Simulation summary

With hybrid DFT (HSE06), we obtain for oxygen vacancy near the a-ZrO₂/a-SiO₂ interface (1.4 Å from interface 2 in a-SiO₂, coordinated by 2 Si and 1 Zr) (remark: one site in one model; a metastable level; this method missed its lab check; includes rebonding) an optical (vertical) transition level ε_opt(+1→+2) with respect to the valence band maximum of amorphous ZrO₂ of 1.01 eV, an E_relax after vertical transition (+1 → +2) of 3.18 eV and a mass-weighted structural difference between the equilibrium geometries in charge states +2 and +1 of 11.3 amu^½ Å. Calculations on the dissociation of adsorbed HCOOH to adsorbed HCO and OH on the Mo(110) surface with (CH₃)₃CN preadsorbed at a coverage of 2.9 nm⁻² (in-plane cell area 1.75 nm²) with rev-vdW-DF2 (remark: this method missed its lab check on clean surfaces' barriers; the clean surface's cell may differ in width) yield a ΔEa,app (covered − clean), with gas-phase reference states of 0.49 eV. With harmonic transition-state theory on rev-vdW-DF2, we obtain for the reaction Ir(acac)3* → Ir(acac)2* + acac* on Ir(111) precovered with 23.0 B per nm² (1.61 nm² cell, acac: acetylacetonate) (remark: this method missed its lab check on clean surfaces' barriers; the layer has a lower arrangement that the search missed; the search may have missed a lower arrangement of the layer; the path may rise further; only an estimate, as no saddle converged; may be too fast, as any rise to the separated fragments isn't counted) a log10 of the forward rate coefficient in s⁻¹ at 200 °C of -4.8, a log10 of the forward rate coefficient in s⁻¹ at 300 °C of -1.8, a log10 of the forward rate coefficient in s⁻¹ at 400 °C of 0.3 and a log10 of the reaction probability per incident gas molecule at 300 °C of -4.9. With DFT-PBEsol, we obtain for a single sodium adatom supported on monolayer HfS₂ in the 1T phase (remark: the same calculation in r2SCAN+rVV10 missed its lab check on barriers) an activation energy for adatom hopping along the easiest direction of 0.130 eV. With TASK, we obtain for interstitial N near the interface of SiO2 on Si3N4 (1.2 Å into the amorphous SiO2 from interface 1, bonded to 1 N at charge +3, bonded to 3 Si at charge -3) (remark: one site in one model; a metastable level in HSE06; includes a wider rearrangement of the stack; the defect moves or rebonds away from this site; not converged with the cell's size; the same calculation in HSE06 missed its lab check) a (-2/-3) charge transition level above the a-Si₃N₄ VBM of 1.15 eV. Calculations on the recoil ejection of GeCl from the surface of Cl-terminated Ge(111) (one Cl per surface Ge atom) (COM kick to GeCl along the outward normal, E_recoil = 5.81 eV, 3 Ge-Ge bonds to slab, group's Ge at depth 2.16 Å from topmost atom, A_cell = 1.25 nm², T = 0 K, one run) with r²SCAN molecular dynamics yield a maximum displacement magnitude among slab atoms when the GeCl has just cleared the surface of 0.33 Å. With transition-state theory on RPBE//r²SCAN+rVV10, we obtain for the etch step *RuO + *Cl → RuOCl(g) (the Ru is an adatom, and takes Cl from the terrace) on Ru(101̄0) with a terrace Cl coverage of 1.1 nm⁻² (surface area of 0.92 nm² per cell) (remark: not checked against measurements; its electronic state is in doubt; r2SCAN+rVV10's magnetism here may be an artefact; the products lie above the transition state; the saddle may be that of another motion) a log10 k for crossing the barrier at 25 °C (k in s⁻¹) of 5.7, a log10 k for crossing the barrier at 250 °C (k in s⁻¹) of 8.7 and a log10 k for crossing the barrier at 600 °C (k in s⁻¹) of 10.3. With r²SCAN on HSE06 geometries, we obtain for a tungsten atom occupying a hafnium lattice site paired with an aluminum atom occupying a hafnium lattice site in monoclinic HfO₂ (P2₁/c, monoclinic) (charge -2, spin 3/2, about C1 symmetry, nucleus: Hf with 7 O at 2.02 to 2.27 Å, 3.36 Å from the atom with the most spin) (remark: hardly checked against measurements for such a metal; the isotropic part lacks core polarization) an isotropic hyperfine coupling constant of ¹⁷⁷Hf of 7.09 MHz and a ¹⁷⁷Hf anisotropic hyperfine parameter b (A∥ = a + 2b) of -0.24 MHz.